Relaxed structures from a DFT study of the aqueous cleavage of the Ge-O bond of Ge(OH)3-OSiH3 (a cluster model of SiGe's oxide) by OH⁻; 2 further explicit waters

They can include metastable forms and fragments. Learned potentials proposed many of the starting structures.

The reactants' complex (1 Ge, 11 H, 7 O and 1 Si atoms, charge -1, singlet), relaxed in B3LYP-D4 in a continuum of water:
20
pbc="F F F"
O 2.94 -0.35 1.553
Ge 1.527 0.069 0.532
O 1.191 -0.986 -0.782
O 1.92 1.761 0.119
O 0.138 0.139 1.685
Si -1.499 0.154 1.553
O -0.67 0.061 -2.316
O -0.058 -3.25 -0.179
O -0.216 2.599 -1.416
H 2.988 -1.304 1.725
H -0.948 -2.979 0.089
H 1.191 2.146 -0.43
H -1.977 1.43 0.96
H -1.988 -0.965 0.706
H -2.065 0.013 2.917
H 0.029 -0.383 -1.736
H 0.412 -2.387 -0.385
H -0.933 2.842 -0.812
H -0.466 1.701 -1.759
H -1.515 -0.31 -2.023

The products' complex (1 Ge, 11 H, 7 O and 1 Si atoms, charge -1, singlet), relaxed in B3LYP-D4 in a continuum of water:
20
pbc="F F F"
O 2.584 -0.308 0.543
Ge 1.883 1.209 -0.065
O 3.221 2.249 -0.599
O 0.764 0.918 -1.405
O -1.179 -0.525 -0.457
Si -2.451 -1.027 -1.314
O 1.141 2.174 1.227
O -1.306 1.072 1.625
O 0.595 -2.141 0.601
H 1.887 -1.02 0.6
H 3.812 1.803 -1.227
H -0.02 0.351 -1.09
H -2.446 -0.492 -2.711
H -2.506 -2.517 -1.433
H -3.752 -0.606 -0.706
H 0.238 1.813 1.445
H -1.326 0.507 2.411
H -1.31 0.436 0.843
H 0.305 -2.334 1.504
H -0.133 -1.563 0.207

An intermediate (1 Ge, 11 H, 7 O and 1 Si atoms, charge -1, singlet), relaxed in B3LYP-D4 in a continuum of water:
20
pbc="F F F"
O 1.337 -2.259 0.706
Ge 0.452 -0.722 0.306
O 1.019 0.389 -1.015
O -1.039 -0.325 1.288
O 1.519 0.236 1.548
Si 2.496 1.529 1.401
O -0.606 -1.647 -0.96
O -2.884 1.164 -0.194
O -2.129 -0.144 -2.58
H 1.999 -2.062 1.387
H 0.604 0.151 -1.859
H -0.762 0.185 2.066
H 1.781 2.748 0.933
H 3.638 1.292 0.474
H 3.068 1.836 2.741
H -1.121 -2.352 -0.541
H -2.257 0.663 0.376
H -2.725 0.783 -1.084
H -1.583 -0.756 -2.012
H -2.806 -0.708 -2.983
